Simulation summary

[optB88-vdW//rev-vdW-DF2] elementary step hfac* + CH₃OH* → H(hfac)* + CH₃O* over Rh(100), Hhfac: hexafluoroacetylacetone (enol), hfac: hexafluoroacetylacetonate (remark: the same calculation in rev-vdW-DF2 missed its lab check; a lower minimum lies just before the saddle; the top lies below the separated reactants or products): energy barrier measured from the isolated adsorbed reactants = -0.07 eV
[r²SCAN+rVV10//rev-vdW-DF2] reaction Ru(PhEt)* + O* → Ru* + cyclo[C(CH2CH3)CH(O)CHCHCHCH]* on Ru(10-11), PhEt: ethylbenzene (remark: the same calculation in rev-vdW-DF2 missed its lab check; the saddle is only one stage's, and another may be higher; DFT didn't follow the whole path): energy barrier measured from the isolated adsorbed reactants = 2.44 eV
[r²SCAN+rVV10//rev-vdW-DF2] C₂H₂ + O → CHC + OH reaction with all species adsorbed on Ir(100) (remark: the same calculation in rev-vdW-DF2 missed its lab check): energy barrier measured from the isolated adsorbed reactants = 1.34 eV